Hf2ZrSe4Te2 (Cm), at 4 GPa
functional: rev-vdW-DF2
density of states within about 0.2 eV of the Fermi level: 0.237 states/eV per atom

Mg4Co2NiZn (R-3m)
functional: HSE03
density of states within about 0.2 eV of the Fermi level: 0.335 states/eV per atom
spin polarisation near the Fermi level: -17.93 %
largest spin moment on one atom: 1.908 μB

Sr3Zn4Si2 (C2/m)
functional: DFT-PBEsol
density of states within about 0.2 eV of the Fermi level: 0.454 states/eV per atom

Mn3Pd (I4/mmm), on the lattice of Mn3Co
functional: DFT-PBEsol
density of states within about 0.2 eV of the Fermi level: 1.231 states/eV per atom

FeS (P6_3/mmc), on the lattice of VS
functional: PBEsol+SOC
density of states within about 0.2 eV of the Fermi level: 1.143 states/eV per atom
largest spin moment on one atom: 2.124 μB
largest orbital moment on one atom, in size: 0.045 μB
expt.: unstrained FeS (NiAs type, P63/mmc): ordered moment 4 μB (for Fe)

Ag8Sn (I4/mmm)
functional: DFT (LDA)
remark: doubtful
density of states within about 0.2 eV of the Fermi level: 0.229 states/eV per atom

Sc3S4 (Cmmm)
functional: hybrid DFT (HSE06)
density of states within about 0.2 eV of the Fermi level: 0.208 states/eV per atom

Zr2SiC (P63/mmc)
functional: SG4
density of states within about 0.2 eV of the Fermi level: 0.340 states/eV per atom

ZrSi2 (P6_422), on the lattice of TaSi2
functional: SCAN
density of states within about 0.2 eV of the Fermi level: 0.400 states/eV per atom

HfWMn4 (F-43m)
functional: DFT-PBEsol
remark: doubtful: the average over energy may be far from the value at the Fermi level itself, and can even change the other way
density of states within about 0.2 eV of the Fermi level: 1.606 states/eV per atom

MoRuCo4 (F-43m)
functional: DFT (r2SCAN)
density of states within about 0.2 eV of the Fermi level: 0.787 states/eV per atom
spin polarisation near the Fermi level: -56.37 %
largest spin moment on one atom: 1.893 μB

SrCaAu2Pb2 (P-3m1)
functional: TPSS
density of states within about 0.2 eV of the Fermi level: 0.309 states/eV per atom

Ca3Ag2Sn (P4/mmm)
functional: revTPSS
density of states within about 0.2 eV of the Fermi level: 0.530 states/eV per atom

LiY2Cu2 (P4/mbm)
functional: hybrid DFT (HSE06)
remark: doubtful
density of states within about 0.2 eV of the Fermi level: 0.732 states/eV per atom

NbHfSTe3 (P3m1)
functional: optB88-vdW
density of states within about 0.2 eV of the Fermi level: 0.708 states/eV per atom

NbPt2Se4Te2 (Cm), +1% uniaxial strain along [010]
functional: EV93
density of states within about 0.2 eV of the Fermi level: 0.475 states/eV per atom

LaYNi4Si4 (Cmmm)
functional: mBEEF
density of states within about 0.2 eV of the Fermi level: 0.654 states/eV per atom

Ni2PdSn2 (P3m1), +1.5% biaxial strain in the (0001) plane
functional: DFT (r2SCAN)
density of states within about 0.2 eV of the Fermi level: 0.438 states/eV per atom
energy relative to the unstrained cell: 6.461 meV/atom
mean in-plane stress, positive in tension: 4.285 GPa

FeZnPb2O6 (R3)
functional: AM05+U
density of states within about 0.2 eV of the Fermi level: 0.204 states/eV per atom
spin polarisation near the Fermi level: -67.67 %
largest spin moment on one atom: 4.271 μB

YLu2Au3 (P4/mmm)
functional: DFT-PBEsol
density of states within about 0.2 eV of the Fermi level: 0.501 states/eV per atom

Nb3Ru4Al (R-3m), on the lattice of Nb3Ru4In
functional: DFT (LDA)
remark: doubtful: the average over energy may be far from the value at the Fermi level itself, and can even change the other way
density of states within about 0.2 eV of the Fermi level: 1.026 states/eV per atom

YCoGa5 (P4/mmm), on the lattice of UCoGa5
functional: r²SCAN+rVV10
density of states within about 0.2 eV of the Fermi level: 0.242 states/eV per atom

FePdNi (Cmcm)
functional: DFT-PBEsol
density of states within about 0.2 eV of the Fermi level: 0.794 states/eV per atom
spin polarisation near the Fermi level: -59.59 %
largest spin moment on one atom: 2.790 μB
energy relative to the Amm2 structure: 1.44 meV/atom

VPtSe2Te2 (P-6m2)
functional: DFT-PBEsol
density of states within about 0.2 eV of the Fermi level: 0.656 states/eV per atom
spin polarisation near the Fermi level: -23.51 %
largest spin moment on one atom: 0.866 μB